According to DFT-PBE, SnSi7C8 in Pm (+4.5% shear strain between [010] and [001]) has a hole eff. mass (directional harmonic avg.) of 0.669 m₀, a strain-induced change in total energy of 9.612 meV/atom and a τ$_{shear}$ of 6.116 GPa.
According to PBE+D3(BJ), orthorhombic CdHg$_2$Zn$_2$S$_5$ in Imm2, no. 44 (+1.5% biaxial strain in the (010) plane) has a hole eff. mass (directional harmonic avg.) of 0.209 m₀.
According to GLLB-SC, CuI in P3m1 (+2% biaxial strain in the (0001) plane, other dimensions held) has a hole eff. mass (directional harmonic avg.) of 0.622 m₀. Experiment gives unstrained CuI (γ, F-43m) a hole mass of 1.4 m_e.
According to revPBE, Pb5STe4 in I4/mmm has a hole eff. mass (directional harmonic avg.) of 0.131 m₀.
At the SCAN level, alpha-NaOH in Cmcm, no. 63 (+3% biaxial strain in the (001) plane) shows a hole eff. mass (directional harmonic avg.) of 1.488 m₀.
At the rSCAN level, rutile-type CaBr2 in P42/mnm (+2% uniaxial strain along [110], other dimensions held) shows a hole eff. mass (directional harmonic avg.) of 1.650 m₀.
At the DFT-r2SCAN level, NaLiSiH6 in F-43m shows a hole eff. mass (directional harmonic avg.) of 0.624 m₀.
At the MS2 level, monoclinic ordered PbSe$_{0.5}$Te$_{0.5}$ in Pm, no. 6 (+3% biaxial strain in the (010) plane) shows a hole eff. mass (directional harmonic avg.) of 0.237 m₀ and a mean biaxial stress (tension positive) of 1.921 GPa.
At the DFT-PBE level, rhombohedral LiAlS$_2$ in R3m, no. 160 (on the lattice of LiGaS2) (remark: doubtful) shows a hole eff. mass (directional harmonic avg.) of 0.928 m₀.
At the LDA+U level, rhombohedral CuFeZr$_2$O$_6$ in R3, no. 146 (remark: doubtful) shows a hole eff. mass (directional harmonic avg.) of 2.472 m₀.
According to GLLB-SC, CaMg2Sb2 in P-3m1 (-1.2% uniaxial strain along [1-100]) has a hole eff. mass (directional harmonic avg.) of 0.283 m₀.
At the DFT-PBEsol level, tetragonal ordered Sn$_{0.5}$Ge$_{0.5}$O$_2$ in I4$_1$/a, no. 88 (remark: doubtful) shows a hole eff. mass (directional harmonic avg.) of 6.787 m₀.